Computed values

* ScNiO₂ (No. 166): r2SCAN+U enthalpy of formation -2.5 eV/atom
* Pt₄Ni₅V₃ (No. 139): DFT (r2SCAN) enthalpy of formation -0.4 eV/atom
* AlMg₂LiF₈ (No. 35): DFT (r2SCAN) enthalpy of formation -3.7 eV/atom
* D0a Pt₃Nb: DFT (r2SCAN) enthalpy of formation -0.7 eV/atom
* Zn₂Sr₃Li₂P₄ (No. 164): r2SCANh enthalpy of formation -1.0 eV/atom
* Zn₄RbAs₃ (No. 166): r2SCAN+rVV10 enthalpy of formation -0.4 eV/atom
* Ba3VO5 (I4/mcm): DFT (r2SCAN) enthalpy of formation -2.9 eV/atom
* Mn₂KN₂ (No. 139): DFT (r2SCAN) enthalpy of formation -0.4 eV/atom
* TiMgBi₂O₆ (No. 14): DFT (r2SCAN) enthalpy of formation -2.2 eV/atom
* Mo₄V₂Li₃O₁₁ (No. 12): r2SCAN+U+rVV10 enthalpy of formation -2.1 eV/atom
* Be₃Cu (No. 194): DFT (PBE) enthalpy of formation -0.1 eV/atom
* GaCs₆Sb₃ (No. 11): DFT (PBE) enthalpy of formation -0.4 eV/atom
* BiPoF (No. 164): r2SCAN+rVV10 enthalpy of formation -1.1 eV/atom
* NiYC₂ (No. 38): DFT (r2SCAN) enthalpy of formation -0.4 eV/atom
* antifluorite PtK₂Cl₆ (No. 225): DFT (r2SCAN) enthalpy of formation -1.5 eV/atom; vs experiment: formation enthalpy -1259 kJ/mol, or -1.45 eV/atom (298.15 K)
* TaNaCs₂Te₄ (No. 82): r2SCAN+rVV10 enthalpy of formation -0.9 eV/atom